Computed values

1. amorphous SiO₂ bearing 4.1 OH groups per square nanometer, reacted SiCl2 (inserted into a surface Si-O bond), at a coverage of 0.69/nm²: r²SCAN on r²SCAN+rVV10 geometries (remark: one small patch, and a learned potential made the glass; the surface is metastable, as it has a lower form; other products may be lower) ΔE_vac relative to the adsorbate-free surface -0.02 eV